{"formula": "CsCl-type NiAl Σ5(310)[001] STGB decorated with H interstitials", "case": "1.29 at/nm² of solute", "xc": "r2SCAN meta-GGA", "shortest H-Ni distance [Å]": 1.65, "expansion normal to the boundary, relative to the clean one [Å]": 0.03}
{"formula": "Ni3Al", "sg": "Pm-3m", "case": "H trapped at a vacancy of Ni, H next to 5 Ni", "xc": "r2SCAN meta-GGA", "remark": "run without spin, though r2SCAN would give the crystal moments", "shortest H-Ni distance [Å]": 1.77, "distance of H from the nearest ideal Ni site (a vacated one) [Å]": 1.68}
{"formula": "NiSi", "sg": "Pnma", "case": "interstitial H, most stable site, H next to 3 Ni and 2 Si", "xc": "r2SCAN meta-GGA", "shortest H-Ni distance [Å]": 1.68, "shortest H-Si distance [Å]": 1.89, "distance of H from the nearest ideal Ni site [Å]": 1.67}
{"formula": "Ni₃Si", "sg": "Pm3̄m", "case": "hydrogen hopping between interstitial positions, at the highest-energy saddle point for 3D diffusion, H coordinated by 2 Ni and 1 Si", "xc": "r2SCAN meta-GGA", "shortest H-Ni distance [Å]": 1.52, "shortest H-Si distance [Å]": 1.77, "distance of H from the nearest ideal Ni site [Å]": 1.40, "length of H's hop [Å]": 2.44}